Simulation summary

- CrMoNb6 (100) surface in I4/mmm, tetragonal, film thickness 4.5 Å: r²SCAN (remark: doubtful: the cells may be in different spin or electronic states, so their differences needn't come from the stated change) density of states within about 0.2 eV of the Fermi energy 1.366 states/eV per atom
- IrTa (100) surface in I4_1/amd, tetragonal, film thickness 9.7 Å: PBEsol density of states within about 0.2 eV of the Fermi energy 0.803 states/eV per atom
- Mo3Ti (110) surface in Fm-3m, cubic, film thickness 4.4 Å: r²SCAN (remark: doubtful) density of states within about 0.2 eV of the Fermi energy 1.047 states/eV per atom
- Sc3GeTe2 in Fddd, (001) surface, 6.0 Å film: r²SCAN+SOC density of states within about 0.2 eV of the Fermi energy 0.546 states/eV per atom
- Al2RhNb (110) surface in P4/mmm, tetragonal, film thickness 6.2 Å: r²SCAN+D3(BJ)-ATM density of states within about 0.2 eV of the Fermi energy 0.750 states/eV per atom
- IrCo in Pnma: r²SCAN density of states within about 0.2 eV of the Fermi energy 1.060 states/eV per atom, degree of spin polarisation around EF 0.38 %, maximum spin magnetic moment on a single atom 1.887 μ_B
- AlZrMg (10-10) surface in P-62m, hexagonal, film thickness 20.4 Å: PBEsol density of states within about 0.2 eV of the Fermi energy 0.720 states/eV per atom
- Au2Ag8Zn in C2/m, (110) surface, 7.8 Å film: HSE06 (remark: doubtful) density of states within about 0.2 eV of the Fermi energy 0.234 states/eV per atom